Crystal  Symmetry  Case  Theory  Result
Ag3In2Sn2  C2/m  (110) surface, 9.0 Å film  HSE06  DOS within ~0.2 eV of E_F 0.307 states/eV per atom
(1 0 0) Y3InS surface  Cmcm, No. 63  5.8 Å thick film  r2SCAN  mean NN distance 2.751 Å; slab thickness between the outermost nuclei 4.196 Å; shortest nearest-neighbor distance 2.616 Å
Al2BP3  Cm  Sn substituting for Al (site 1 of 4), 1 in 24  r2SCAN  cell length a 18.92 Å; b-axis lattice constant 3.632 Å; unit cell dimension c 6.415 Å; avg. dopant–NN distance (4 neighbors) 2.452 Å; per-atom volume change ΔV/V_0 0.477 %
Cr4PtRh11  I4/mmm, No. 139  -  r2SCAN  DOS within ~0.4 eV of E_F 1.008 states/eV per atom; spin polarisation in the vicinity of the Fermi level 25.29 %; maximum site-projected spin moment 2.835 Bohr magnetons
(1 0 0) AgBiF4 surface  I4_1md, No. 109  11.5 Å thick film  BLYP  ionisation energy 5.6 eV
Mn3FeB3C  Pm, No. 6  -  r²SCAN+rVV10  DOS within ~0.4 eV of E_F 0.371 states/eV per atom; spin polarisation in the vicinity of the Fermi level 5.18 %; maximum site-projected spin moment 2.723 Bohr magnetons
(11-20) Pt2CuZn surface  R-3m, No. 166  8.3 Å thick film  r2SCAN  γ_surf 1.8 J/m2
galena (lead sulfide)  Fm-3m, No. 225  I replacing S (I_S), sublattice concentration 1/16  r2SCAN  cell length a 6.026 Å; avg. dopant–NN distance (6 neighbors) 3.228 Å; per-atom volume change ΔV/V_0 2.642 %
Be3ZnO4  I-42m, No. 121  Al replacing Zn (Al_Zn), sublattice concentration 1/4  TASK  calculated largest spacing between adjacent energy levels near the Fermi level 6.031 eV; calculated energy of the lowest unoccupied state relative to the highest occupied state 0.000 eV
Pb4CdTe5  -  (100) film, approximately 8 Å thick, {322} in cubic notation, with sulfur replacing the outermost tellurium  r2SCAN  ionisation energy 4.7 eV
Mg3Pb3P2TeO14  P321, No. 150  N replacing O (N_O) (site 3 of 3), sublattice concentration 1/28  r²SCAN+rVV10  substitution energy 5.1 eV
KGeNO  Pca21  (100) surface, 14.4 Å film  HSE06  ionisation energy 5.5 eV